DFT results

| formula | system | method | remark | result |
|---|---|---|---|---|
| methylated a-SiO₂ (SiOCH model) with 2.8 Si-CH₃ and 1.4 OH per nm² | reaction C4H10O3P* + H2 → BuPO3H2 + H* at a full inhibitor layer of butylphosphonic acid (bound by BuPO3H2 + OH* → PC4H10O3* + H2O; 0.7 per nm²), 1.45 nm² cell | r2SCAN+rVV10 | this method missed its lab check on layers' densities and losses; one patch of a glass that a learned potential made; the slab may have a lower form | ΔE‡ (from the adsorbed state) 1.66 eV; transition-state level, with the zero of energy at the separated reactants 1.57 eV; final-state energy with products adsorbed, relative to reactants at infinite separation 1.01 eV; reaction energy between isolated reactants and isolated products 1.68 eV; E_des of the gaseous product 0.67 eV |
| 4H-SiC (0001) surface with the remaining sites H-covered | reaction H2(g) + Cl* → H* + HCl(g) (exchange with a surface group; the two bonds swap partners) at a surface Si atom, a neighbouring Si bears H, 0.98 nm² cell | RPBE//r2SCAN+rVV10 | not checked against measurements | transition-state energy relative to the adsorbed state 2.59 eV; ΔE‡ measured from the infinitely separated reactants 2.60 eV; reverse barrier from the adsorbed products 1.91 eV |
| (2×1) Ge(100) with one hydrogen atom chemisorbed on each atom of the surface dimers | etch step (*Ge)2(*GeH)GeH + HF(g) + H2O(g) → (*Ge)(*GeH)GeHF + *GeH + H2O(g) (HF breaking the Ge-Ge back bond, with H2O as the proton's relay), 1.28 nm² cell | RPBE//r2SCAN+rVV10 | r2SCAN+rVV10 missed its lab check on barriers | intrinsic activation barrier (referenced to the adsorbed reactants) 1.67 eV; transition-state energy minus the sum of the isolated reactant energies 1.66 eV; reverse barrier from the adsorbed products 1.02 eV |
| clean strained-Si (001) surface (2×1, −3.0% in-plane strain) | reaction SiH2Cl2(g) → SiHCl2* + H* (dissociative adsorption) at the two atoms of one dimer (bare Si and bare Si), 2.22 nm² cell | HSE06-D3(BJ)//r2SCAN+rVV10 | r2SCAN+rVV10 missed its lab check on barriers | transition-state energy relative to the adsorbed state 0.30 eV; ΔE‡ measured from the infinitely separated reactants -0.35 eV; reverse activation energy 2.13 eV; effective energy barrier (largest climb from any state to any later state on the path) 0.30 eV |
| pristine C54-TiSi₂(001) | reaction Ru(dmbd)(CO)3 → C9H9O3Ru* + H* (by C-H scission; Ru(dmbd)(CO)3 = tricarbonyl(2,3-dimethylbutadiene)ruthenium), 1.57 nm² cell | optB88-vdW//r2SCAN+rVV10 | r2SCAN+rVV10 missed its lab check on barriers; other bonds change too; the slab has a lower form | ΔE‡ (from the adsorbed state) 1.12 eV; transition-state level, with the zero of energy at the separated reactants -1.71 eV |
| noncrystalline Si₃N₄ having NH₂ at 4.3 per nm² and NH at 4.3 per nm², plus the surface species produced by Mo(cht)(CO)₃ → Mo(cht)(CO)₂* + CO | reaction Mo(cht)(CO)2* + H2 → MoH(cht)(CO)2* + H* (with that H on an atom that held the fragment), 1.16 nm² cell | HSE06-D3(BJ)//r2SCAN+rVV10 | not checked against measurements; a lower path may exist; its edge-sharing tetrahedra may be unusually reactive; one patch of a glass that a learned potential made; the adsorbed and transition states count from slightly different forms of the surface; the reference surface relaxed to a lower form; the slab has a lower form | ΔE‡ (from the adsorbed state) 1.07 eV |
| clean a-InGaZnO₄ | etch step *In + *OH + HF(g) → *In-F + H2O(g) (HF turning OH into H2O, with its F going to In; once the site has reacted with 1 HF), 1.16 nm² cell | rev-vdW-DF2//r2SCAN+rVV10 | not checked against measurements; one patch of a glass that a learned potential made | ΔE‡ relative to the adsorbed state 0.23 eV; relative energy of the transition state, with the separated reactants as zero -0.17 eV; reverse barrier from the adsorbed products 0.17 eV; effective activation energy E_a,eff (largest uphill climb from any state to a later one, desorption included) 0.39 eV |
| fluorine-terminated m-HfO₂(1̄11) with a F surface density of 18.3 nm⁻² | ligand transfer F* + BCl3 → Cl* + BFCl2, which hands Cl to a top Hf atom (originally bonded to 5 F and 3 O; already with 1 Cl in place of as many F), 1.31 nm² cell | r2SCAN+rVV10 | this method missed its lab check on barriers; a lower path may exist; a surface atom is also pulled from its site; the starting surface has a lower form; the surface is metastable, as it has a lower form | ΔE‡ relative to the adsorbed state 1.01 eV; relative energy of the transition state, with the separated reactants as zero 0.58 eV; reverse barrier from the adsorbed products 0.87 eV; effective activation energy E_a,eff (largest uphill climb from any state to a later one, desorption included) 1.01 eV |